Calculated properties

* KY2CuS4 (Cmcm), (001) surface, ending in S over Y and, on the other side, ending in KCuS over S: DFT-r2SCAN γ_avg 0.55 J/m^2, occupied surface-state level above the bulk VBM 0.15 eV, mean direction-averaged surface stress (tensile positive) 0.0 N/m
* Au3F8 (P21/c): r2SCAN+rVV10 net spin magnetisation including spin-orbit coupling 0.93 μB per formula unit